Computed values

## AcBiI in Cmcm
r²SCAN+rVV10 results
smallest principal value of the plasma frequency tensor: 0.30 eV
largest principal value of the plasma frequency tensor: 5.78 eV
rms Fermi velocity: 12.05 10⁵ m/s
product of bulk resistivity and electron mean free path: 63.2 10⁻¹⁶ Ω m²
ρ_0λ along the optimal transport axis: 22.2 10⁻¹⁶ Ω m²
transport spin polarisation P_t (negative for minority spin): 0.0 %